First-principles data

compound  space group  case  method  remark  result
unstrained Si0.75Ge0.25(001) with an overlayer of SiO2  -  Si atom (bonded to 4 O at 1.60 to 1.62 Å; 5.6 Å into the amorphous SiO2 from the interface) in a stack  HSE06 ΔSCF  atoms' shifts narrowly missed their lab check; one small model of the interface; the alloy is an ordered stand-in; the frozen core made Si's shifts 12% too large in test molecules; includes this model's interface dipole  core-level Si 2p binding-energy shift (relative to the mean line inside the Si0.75Ge0.25) 4.13 eV
gas-phase dissociative ionization e⁻ + W(vinyl)Cl5 → WCl5⁺ + C2H3 + 2 e⁻  -  -  B2GP-PLYP-D3(BJ)//ωB97X-D3(BJ)  not checked against measurements  thermochemical threshold energy at 0 K 10.02 eV
isolated neutral Rh–Ta atom pair  -  lowest state found, impact parameter b = 0, vs. Ecm  scalar-relativistic ωB97M-V  not checked against measurements  distance of closest approach (at 300 eV) 0.941 Å; distance of closest approach (at 1000 eV) 0.717 Å; distance of closest approach (at 3000 eV) 0.529 Å
gaseous 1-methoxy-2-methyl-2-propanol (Hmmp)  -  C atom (bonded to 3 H and O), isolated gas-phase molecule  HSE06 ΔSCF on r2SCAN+rVV10 geometries  -  core-level C 1s binding energy (from the vacuum level, calibrated to one measured line) 292.34 eV; core-level C 1s binding-energy shift (relative to C bonded to 4 H in gaseous CH4) 1.50 eV
isolated neutral Rh–Tl atom pair  -  lowest potential curve found, separated-atom asymptote set to zero  scalar-relativistic MP2  not checked against measurements; lacks spin-orbit coupling, which matters here; far from CCSD(T), as second order isn't enough  interaction energy (1.8 Å apart) 5.488 eV; interaction energy (2 Å apart) -0.360 eV
C  Fd-3m  Hg on C's site, net spin 2 μB at charge 0 and 1 μB at charge -1  DFT (r2SCAN)  the spin is unsure; such energies were too low in their lab check  vertical emission energy if radiative (electron capture at charge 0) 1.90 eV; vertical photoionization energy (electron release from charge -1) 2.14 eV; vertical emission energy if radiative (hole capture at charge -1) 2.22 eV; vertical photoionization energy (hole release from charge 0) 2.46 eV
the reaction Al(CH3)3* → Al(CH3)2* + CH3* on Rh(111) precovered with 6.0 Cl per nm²  -  1.01 nm² cell  rev-vdW-DF2  the layer rearranges into a higher form than its reference, and a lower one may exist  Al-C distance in the transition state (breaking bond) 2.43 Å; magnitude of the transition state's imaginary frequency (rigid slab) 77 cm-1; net Bader charge on the adsorbate in the transition state 0.89 e; zero-point correction to the forward barrier 0.00 eV
amorphous Si3N4 film surface with NH2 and NH site densities of 4.3 and 4.3 nm⁻², respectively  -  reaction N-H* + Ru(tmm)(CO)3 → N-Ru(CO)3(tmm·H)* (Ru(tmm)(CO)3 = tricarbonyl(trimethylenemethane)ruthenium) at a full inhibitor layer of pivalic acid (bound by tBuCOOH + NH2* → C5H9O2* + NH3; 3.4 per nm²), less one molecule per cell,, lateral cell area: 1.16 nm²  rev-vdW-DF2//r2SCAN+rVV10  not checked against measurements; from a constrained structure, not a true saddle; its edge-sharing tetrahedra may be unusually reactive; one patch of a glass that a learned potential made; the slab has a lower form  transition-state energy (relative to the separated reactants) 1.73 eV; activation barrier (from the adsorbed state) 2.36 eV; shift of the transition-state energy by the inhibitor (inhibited less uninhibited surface, each at its best site) 1.34 eV
beta-Ga2O3  -  Ni_{Ga}, charge 0, spin 1/2, on the Ga site with 6 O at a mean 2.00 Å, about C1 symmetry, nucleus: O with 3 Ga at 1.88 to 2.12 Å and 1 Ni at 1.97 Å, 1.97 Å from the atom with the most spin  PBEsol on HSE06 geometries  -  isotropic ¹⁷O hyperfine coupling a -17.3 MHz; axial ¹⁷O hyperfine coupling b (A∥ = a + 2b) -3.05 MHz; quadrupole coupling eQVzz/h of ¹⁷O -3.09 MHz; net spin on the atom (in its Voronoi cell) 0.013 electrons
surface step CH2CH* + O* → CH2C* + OH* on the (10-11) face of ruthenium  -  -  rev-vdW-DF2  this method missed its lab check  activation barrier from the separately adsorbed reactants 1.12 eV
CH3N(CH2)CH2CH(CH3)O(ads) → CH3N(CH)CH2CH(CH3)O(ads) + H(ads) on the Ni(111) surface  -  -  harmonic transition-state theory on r2SCAN+rVV10//rev-vdW-DF2  the same calculation in rev-vdW-DF2 missed its lab check on barriers  log10 of the forward rate constant in s⁻¹ (200 °C) 8.2; log10 of the forward rate constant in s⁻¹ (300 °C) 9.1; log10 of the forward rate constant in s⁻¹ (400 °C) 9.7; log10 of the backward rate constant in s⁻¹ (300 °C, per site at unit coverages) 7.1
perovskite-phase SrTiO3 with Zr occupying 1 of the Ti sites in 4 formula units  -  film orientation: (111), biaxial strain: 0%, SG: P1  HSE06 on r2SCAN+rVV10 geometries  not checked against measurements; for one orientation of the dopants  calculated band gap 3.75 eV
a shorted capacitor of tetragonal (P4mm) BaTiO3 (001) between RuO2-ended SrRuO3(001) electrodes  -  17 cation planes thick, ending in BaO, cubic perovskite SrRuO3 strained to fit the film, abrupt single-domain model, with Pb in place of all the outermost cations at its top interface, polarized toward the top interface  r2SCAN+rVV10  not checked against measurements  out-of-plane polarization in the film's middle as a share of the bulk's 65 %
wurtzite-structure GaN containing 8.33 at.% zinc and 4.17 at.% tantalum relative to total cations  -  zero stress, single Ga42Zn4Ta2N48 SQS, homogeneous polarization switching via the nonpolar h-BN-like phase  HSE06 on r2SCAN+rVV10 geometries  not checked against measurements  switching barrier 415.2 meV per formula unit
(101)-oriented alpha-cristobalite SiO2 with 4.9 Q3 Si-OH surface sites per nm²  -  band of the torsion of OH bonded to Si (one mode per cell) at the reacting site after the step O-H* + HfBr4 → O-HfBr3* + HBr, lateral cell size 1.6 nm²  rev-vdW-DF2  not checked against measurements; the product may have lower forms  infrared intensity (per cell, field normal to the surface) 0.6 km/mol
gas-phase ion-pair dissociation e⁻ + ZrHCl → ZrCl⁺ + H⁻ + e⁻  -  -  CCSD(T)//ωB97X-D3(BJ)  not checked against measurements  thermochemical threshold energy at 0 K 8.93 eV
the aqueous reaction HF + Si(OH)2(NHSiH3)(OP(O)(OH)2) → SiH3(NH2) + SiF(OH)2(OP(O)(OH)2)  -  undissociated molecules at 1 mol/L in pure water, no explicit solvent  ωB97M-V/C-PCM//B3LYP-D4  checked against only a few measurements  Gibbs energy of reaction at 25 °C -62.5 kJ/mol
anatase TiO2  I4_1/amd, tetragonal  v_{O}–Al_{Ti}, charge +2, spin 1/2, about C1 symmetry, nucleus: Al with 5 O at 1.77 to 1.86 Å, part of the defect, 5.69 Å from the atom with the most spin  r2SCAN on HSE06 geometries  the defect's images may have set the spin's place  quadrupole coupling eQVzz/h of ²⁷Al 6.97 MHz; net spin on the atom (in its Voronoi cell) 0.000 electrons
wurtzite-structure AlN containing 16.7 at.% calcium and 16.7 at.% titanium relative to total cations  -  (0001) thin film under +3% biaxial strain, one quasirandom Al32Ca8Ti8N48 supercell  r2SCAN+rVV10  not checked against measurements  lattice constant a 3.347 Å; lattice constant c 4.945 Å
[Al(C2H4NO2)(H2O)4]²⁺(aq)  -  octahedral, singlet, ligand bound by 1 O on N and 1 carbonyl O, protonated at amide N; ligand, in any protonation state: acetohydroxamate  ωB97M-V/SMD//B3LYP-D4 with 12 explicit outer waters  -  total intrinsic atomic orbital charge on the outer waters 0.63 e
Si(110), with one F on each top Si atom  -  etch step (*Si)SiF3 → *SiF + SiF2(g) (SiF2 leaving; once the site has reacted with 2 F2), 1.25 nm² cell  r2SCAN+rVV10  not checked against measurements; may include the relief of strain in an etched pit  reaction energy (to the adsorbed products, before desorption) 1.04 eV
amorphous In-Ga oxide (In:Ga = 2:1)  -  48 In atoms, defect-free, quenched sample 2  DFT (r2SCAN)  not checked against measurements; a learned potential made the glass  standard deviation over atoms of the initial-state In 1s shift 0.31 eV; lowest initial-state In 1s binding-energy shift (relative to their mean) -0.58 eV; highest initial-state In 1s binding-energy shift (relative to their mean) 0.57 eV
gaseous Ge(OH)(OtBu)  -  name: (tert-butoxo)(hydroxo)germanium  binary-encounter-Bethe (BEB) theory on Hartree-Fock orbitals with an ωB97M-V threshold  not checked against measurements  peak total electron-impact ionization cross section 16.3 Å²; electron energy at the peak of the ionization cross section 80 eV
the gas-phase reaction P(OEt)3 + H2O → P(OH)(OEt)2 + EtOH  -  -  ωB97M(2)//PBE0-D3(BJ)  not checked against measurements  reaction enthalpy at 298 K 11.3 kJ/mol